Simulation summary

With HSE06 ΔSCF on r²SCAN+rVV10 geometries, we obtain for a surface C atom (bonded to 3 C, and to Hf of the adsorbate; 0.1 Å above the adsorbate-free surface's top heavy atom) beside the adsorbed product of the step C-H* + HfCl4 → C-HfCl3* + HCl on diamond(111), with one H on each top C atom (coverage 1.14 per nm²) (remark: its lab check passed, but had no case like this; the product may have lower forms) an EB(C 1s) (adsorbate-free surface E_vac = 0, calibrated to one experimental line) of 287.48 eV and a C 1s binding energy shift relative to the substrate peak of -0.75 eV.
Calculations on S on As's site at the As core of the 90° Shockley partial in AlAs (space group F-43m) (Burgers vector 1/6⟨112⟩, line along ⟨110⟩, glide plane (111), core structure: glide set, with the double-period reconstruction, one defect per 16.1 Å of line) with r²SCAN yield a nearest-neighbor distance of S at the dislocation core, charge state -1 of 2.28 Å, a Löwdin Q(S), core site, charge state -1 of -0.33 e, a distance of the lowest-energy site from the dislocation core centre, charge state -1 of 0.7 Å and a percentage excess in Voronoi volume, in the pristine core, at its preferred site in charge state -1 of 2.9 %.
With r²SCAN with half a core hole, we obtain for an O atom (neighbours In at 2.02 Å (which has 4 O), In at 2.07 Å (5 O), In at 2.19 Å (5 O); 2.58 Å from the defect) at an O vacancy (charge +2; the missing O was bonded to 4 In; nearest metals In at 2.3 Å, In at 2.5 Å, In at 2.6 Å, In at 2.9 Å and In at 3.2 Å) in amorphous In-Ga-Zn oxide (In:Ga:Zn = 3:2:1) (1 eV broadening, energy scale calibrated to ZnO's measured peak) (remark: not checked against measurements; a learned potential made the glass) an oxygen K-edge photoabsorption cross section at peak 1 of 3 of 1.15 Mb, an O K-edge XANES peak height (absolute cross section, 2nd of 3 peaks) of 0.79 Mb and an O K-edge absorption cross section at the 3rd of 3 peaks of 0.68 Mb.
With HSE06 on r²SCAN geometries, we obtain for an O atom (bonded to 3 In and 1 Zn at 2.07 to 2.23 Å) in amorphous indium zinc oxide with an atomic In:Zn ratio of 5:1 (quenched structure 4, no defects) (remark: such values missed their lab check; a learned potential made the glass) a NQCC C_Q for ¹⁷O of 1.32 MHz.
Calculations on the aqueous cleavage of the Ga-N bond of GaF2(H2O)-NHGa(OH)2(H2O) (a cluster model of GaN) by H2O2 (keeping its O-O bond) (3 further explicit waters, etchant at 1 mol/L, an alternative to the lowest path found, a path on which the metal first binds the new group) with ωB97M-V/C-PCM//B3LYP-D4 (remark: this method missed its lab check; the metal has fewer neighbors than in many solids, so may react far more easily than its film; the metal may hold too few waters; ωB97M-V's barriers on metals are below measured ones; forms with a further bridge, which can be much lower, were left out) yield a free energy of activation ΔG_act (25 °C, max. rise from reactants or any prior minimum) of 73.3 kJ/mol.
Calculations on Al on Si's site next to a vacancy of C in 4H-SiC (space group P63mc) (in its lowest form at each charge) with DD-r²SCAN (remark: not checked against measurements) yield a relaxation volume ΔV_rel of the 0 charge state of 1.6 Å3, a slope of the defect formation energy versus biaxial strain in the (001) plane (tensile positive) for charge state 0 of 56 meV/%, a rate of change of the formation energy with uniaxial-stress tensile strain along [100], q = 0, lowest value over orientations of 13 meV/% and a rate of change of the formation energy with uniaxial-stress tensile strain along [100], q = 0, highest value over orientations of 42 meV/%.
Calculations on layered hexagonal Al₀.₇₅Sc₀.₂₅N (held flat) with compensating vacancies leaving 2.08% of cation sites and 2.08% of N sites empty (fully relaxed Al₃₅Sc₁₂N₄₇ supercell, one special quasi-random structure) with GGA-PBEsol yield a cell length a of 3.400 Å and a c lattice parameter of 4.255 Å.
Calculations on Ir on Sr's site in Aurivillius-phase SrBi2Ta2O9 (space group Cmc21) (with the pure elements as reservoirs) with HSE (remark: a hybrid suits this metal reservoir poorly; not checked against measurements) yield a formation energy ΔEf with the Fermi level at the center of the bandgap of 7.84 eV, a lowest-formation-energy charge state at midgap of 1 e, a charge-state +3 formation energy (EF at the VB maximum) of 3.58 eV, a charge-state +2 formation energy (EF at the VB maximum) of 4.64 eV, a charge-state +1 formation energy (EF at the VB maximum) of 5.96 eV and a charge-state -1 formation energy (EF at the VB maximum) of 11.44 eV.
With RPBE//r²SCAN+rVV10, we obtain for the etch reaction SrF2(s) + HCOOH(g) → SrF(HCOO)(g) + HF(g) of bulk SrF2 (space group Fm-3m) (remark: only r2SCAN+rVV10 has a lab check's verdict) an overall reaction energy per atom removed of 3.01 eV.
Calculations on the reaction N-SiCl3* + NH2 → N-SiCl2(NH2)* + Cl (ligand's substitution by a radical; following N-H* + SiCl4 → N-SiCl3* + HCl; the grafted Si is bonded to one NH of the surface) on β-Si3N4(0001) with 6.0 NH2 and 6.0 NH per nm² (1.50 nm² cell) with RPBE//r²SCAN+rVV10 (remark: not checked against measurements) yield a net reaction energy including product desorption, from separated reactants to separated products of 0.11 eV, an energy of the separated products relative to the separated reactants, at the best site found of 0.05 eV, a reaction energy ΔE, separated reactants → adsorbed products (before desorption) of -1.10 eV and a desorption energy of the volatile product of 1.21 eV.
With HSE06 on r²SCAN geometries, we obtain for an O atom (bonded to 4 In; 3.16 Å from the defect) at an O vacancy holding two H (charge 0; as two H on metals; the missing O was bonded to 2 In, 1 Ga and 1 Zn; nearest metals In at 2.0 Å, In at 2.2 Å, Ga at 2.3 Å, Zn at 2.8 Å and Ga at 3.3 Å) in amorphous InGaZnO_x (In/Ga/Zn molar ratio 3/1/2) (remark: such values missed their lab check; a learned potential made the glass; includes a lasting rearrangement of the glass) a NQCC C_Q for ¹⁷O of 1.17 MHz.
With HSE06 on r²SCAN geometries, we obtain for W_i in amorphous Si₂N₂O (charge 0 e, most stable site in each amorphous cell, cell-averaged) (remark: not checked against measurements; a learned potential made the glass; the guest binds to a flaw of the glass in some cells) an insertion energy relative to an isolated W atom of -4.01 eV.
Calculations on gaseous B(OMe) (name: methoxoboron) with binary-encounter-Bethe (BEB) theory on G0W0 levels//ωB97X-D3(BJ) (remark: not checked against measurements) yield an electron energy at the ionization cross section maximum of 78 eV.
With RPBE on r²SCAN+rVV10 geometries, we obtain for a polar Pca2_1 Hf₀.₅Zr₀.₅O₂(001) slab between the O faces of two IrO₂(100) electrodes shorted together (8 cation planes thick, ordered alloy, rutile IrO2 strained to fit the film, abrupt single-domain model, polarization counted from cubic fluorite, with 1 O added for each outermost cation at its top interface, polarized toward the top interface) (remark: not checked against measurements; the reference film became distorted at an interface; includes any change in the interface's reconstruction) a relative formation energy ΔEf (stoichiometric interface as zero, O₂ reservoir at 0 K, uncorrected) of 0.15 eV per O added.
With r²SCAN+rVV10, we obtain for CH3 adsorbed on bare monoclinic ZrO2(-111) (coverage 0.75 per nm², intact) a total Bader charge summed over the adsorbate atoms, net of nuclear charge of 0.03 e, a shift in the local vacuum level above the surface upon adsorption of -0.21 eV and an absolute Hirshfeld spin moment of the adsorbate of 0.83 μB.
With r²SCAN ΔSCF on r²SCAN+rVV10 geometries, we obtain for a surface O atom (bonded to 3 Hf, and to W of the adsorbate; 1.3 Å below the adsorbate-free surface's top heavy atom) beside the adsorbed product of the step O-H* + W(NtBu)2(NMe2)2 → O-W(NtBu)2(NMe2)* + HNMe2 on monoclinic HfO₂(1̄11) hydroxylated to 2.3 bridged and 2.3 terminal OH groups/nm² (adsorbed at a surface density of 0.76 × 10¹⁴ per cm²) (remark: its lab check passed, but had no case like this; the product may have lower forms) an EB(O 1s) (adsorbate-free surface E_vac = 0, calibrated to one experimental line) of 535.12 eV, an O 1s binding energy shift relative to the substrate peak of -0.08 eV, an O 1s core-level shift excluding final-state screening, relative to the same line of the substrate of -0.03 eV and a final-state relaxation term in BE(O 1s) − BE(substrate O 1s) of -0.05 eV.
Calculations on an ordered monolayer of the thiol C6H6S (R-SH → RS* + ½ H2, R = phenyl) on adsorbate-free Pd(111) surface (packing density 3.81 molecules/nm², 2 per supercell) with rev-vdW-DF2 (remark: this kind of calculation missed its lab check; r2SCAN+rVV10's magnetism here may be an artefact; such changes were mostly too negative) yield a work function shift ΔΦ on coating of -1.65 eV.
Calculations on MgZnO2 (Pmc21) with Al on 3.12% of the Zn sites (6.6×10²⁰ cm⁻³) (ordered alloy, periodic array of neutral dopants, at the undoped r2SCAN lattice, no spin-orbit coupling) with LAK on r²SCAN geometries (remark: not checked against measurements) yield a Fermi energy referenced to the CBM (RBA, dopant-free host, same electron density) of 0.740 eV and a N(EF) of the undoped host with rigid bands filled to the same electron concentration of 1.6e+21 per eV per cm³.
Calculations on the ligand transfer F* + Si(CH3)3(OCH3) → OCH3* + SiF(CH3)3, which hands OCH3 to a top Al atom (originally bonded to 3 O and 3 F) on fluorinated (0001)-oriented alpha-phase Al₂O₃, fluorine areal density 15.3×10¹⁴ cm⁻² (surface unit cell of 1.37 nm²) with HSE06-D3(BJ)//r²SCAN+rVV10 (remark: r2SCAN+rVV10 missed its lab check on barriers; a surface atom is also pulled from its site; the product has a lower form) yield an overall energy barrier, desorption included (largest energy rise from any state to any later state) of 2.96 eV.
Calculations on a Ga atom (bonded to 4 O; 3.12 Å from the defect) at interstitial H (charge +1; as a hydroxyl; nearest metals Ga at 2.4 Å, Zn at 2.5 Å, Ga at 3.1 Å, Ga at 3.2 Å and Ga at 3.3 Å) in amorphous In-Ga-Zn oxide (In:Ga:Zn = 1:4:1) with HSE06 on r²SCAN geometries (remark: such values missed their lab check; a learned potential made the glass; includes a lasting rearrangement of the glass) yield a ⁷¹Ga C_Q of -19.0 MHz.
Calculations on the exit-channel complex of the protolysis MoH(O)₂Cl(g) + H₂(g) → MoH₂(O)₂(g) + HCl(g) (calculated as a singlet) with r²SCAN-D4//ωB97X-D3(BJ) (remark: not checked against measurements) yield a relative enthalpy at 298 K (vs. separated reactants) of 119.9 kJ/mol.
With rev-vdW-DF2//r²SCAN+rVV10, we obtain for the reaction Zr* + 4 F* + 2 Sn(acac)2(g) → Zr vacancy + ZrF2(acac)2(g) + 2 SnF(acac)(g) at a top Zr atom (originally bonded to 6 F; already out on the surface, 6.4 Å from its lattice site) on fluorine-terminated m-ZrO₂(1̄11) with a F surface density of 18.0 nm⁻² (after surface restructuring, in a cell of 1.33 nm²) (remark: r2SCAN+rVV10 missed its lab check on which materials etch; the last uptake includes an O atom's return to its site; the surface has many rebuilt forms, and lower ones may exist; the surface is metastable, as it has a lower form) an overall reaction energy per atom removed of 1.25 eV.
With r²SCAN with half a core hole, we obtain for an O atom (neighbours Ga at 1.89 Å (which has 4 O), Zn at 2.11 Å (5 O), In at 2.19 Å (6 O), In at 2.43 Å (5 O)) in amorphous InGaZnO_x (In/Ga/Zn molar ratio 2/3/1) (non-defective cell, melt-quench realization 5, spectrum broadened by 1 eV, photon energies calibrated using the experimental ZnO peak) (remark: not checked against measurements; a learned potential made the glass) an oxygen K-edge photoabsorption cross section at peak 1 of 3 of 0.90 Mb, an O K-edge XANES peak height (absolute cross section, 2nd of 3 peaks) of 0.96 Mb and an O K-edge absorption cross section at the 3rd of 3 peaks of 0.82 Mb.
Calculations on CH₃CH₂OH on Mo(110) with 1.7 preadsorbed C₆H₆ per nm² (1.75 nm² surface supercell) with optB88-vdW//rev-vdW-DF2 (remark: the same calculation in rev-vdW-DF2 missed its lab check on clean surfaces; the clean surface's cell may differ in width) yield a change in adsorption energy relative to the clean surface (positive = weaker binding) of 0.15 eV.
Calculations on one Ta adatom at the triangular-microfaceted B step of the Rh(111) surface with RPBE (remark: the same calculation in r2SCAN+rVV10 missed its lab check on metal adatoms; the adatom is metastable, as it's lower once it enters or rearranges the surface) yield an adsorption energy at the step foot, relative to the free atom (negative = bound) of -8.078 eV.
With BEEF-vdW on rescaled rev-vdW-DF2 geometries, we obtain for the H adatom on the Al-terminated NiAl(100) surface (H coverage 1.5 atoms/nm², lowest-energy site) (remark: the same calculation in rev-vdW-DF2 missed its lab check on pure metals; the clean slab may be magnetic) a H binding energy on the surface relative to half a gas-phase H₂ molecule (negative if exothermic) of -0.49 eV.
With ωB97M-V/SMD//B3LYP-D4, we obtain for neutral-water cleavage of the Si-Si bond in Si(OH)₃-Si(OH)₃, a cluster model for silicon, in the aqueous phase (pure water, 3 explicit water molecules added, via the associative pathway) (remark: this method missed its lab check) a free energy of activation ΔG_act (25 °C, max. rise from reactants or any prior minimum) of 107.5 kJ/mol and a log10 of the per-bond transition state theory rate in s⁻¹ at 25 °C in pure H2O of -6.0.
With HSE06 (partly with r²SCAN force constants) + T-matrix and Boltzmann transport, we obtain for Cl at an interstitial site in wurtzite GaN (+1 charge state, 1 × 10²⁰ defects per cm³, excluding scattering by free carriers, isotropic average) (remark: the same calculation in r2SCAN missed its lab check on dopants that give free carriers; the defect's scattering is probably a little low; rough, as a distortion around the defect is nearly unstable) a phonon thermal conductivity at room temperature including only the defect's force-constant perturbation and not its mass of 62.8 W/m-K.
With one-shot HSE06 on r²SCAN+rVV10 orbitals and geometries, we obtain for a free-standing (001) slab of polar orthorhombic (Pca21) ZrO₂ with 6 cation layers (polarization along c, 1×2 cell, OH⁻-capped positive face and H⁺-capped negative face with 2 of each per cell, 1 Al replacing Zr and 1 F replacing O per 53 Å² cell, dopants at the film center) (remark: not checked against measurements; sensitive to the arrangement of H; the k-mesh can miss a band edge) an IP of the P+ surface of 7.48 eV, an ionization energy of the negative polar surface of 8.04 eV, an electron affinity χ of the positively poled surface of 2.24 eV, a χ (P⁻ surface) of 2.80 eV and a computed bandgap (counting any surface states) of 5.24 eV.
Calculations on a Ga vacancy near the SiO₂/GaN interface, polar faces (0.6 Å into the GaN from interface 1, the Ga face, (0001), of GaN against SiO2, at a site bonded to 3 N + 1 O, Fermi level at the VBM of GaN, against α-Ga) with HSE (remark: one site in one model; includes a wider rearrangement of the stack; the carrier is trapped on other atoms nearby; a hybrid's energy for a metal is a doubtful reference; not checked against measurements) yield a formation energy (q = +2) of 2.28 eV and a formation energy (q = 0) of 6.01 eV.
Calculations on Ta-site Ag in hexagonal Ta₂AlC (space group P6₃/mmc) with RPBE on r²SCAN geometries (remark: not checked against measurements) yield a solution energy of Ag relative to bulk Ag and bulk Ta of 3.00 eV.
With RPBE//r²SCAN+rVV10, we obtain for the reaction O-H* + SnMe(NMe2)3 → O-Sn(NMe2)3* + CH4 (first ligand exchange) on hydroxylated rutile-SnO₂(110) carrying 4.7 terminal OH nm⁻² and 4.7 bridging OH nm⁻² (surface cell area 1.29 nm²) (remark: r2SCAN+rVV10 missed its lab check on barriers; a barrierless path may exist; a lower path may exist; sensitive to the slab's thickness) an apparent barrier referenced to separated reactants of 2.47 eV.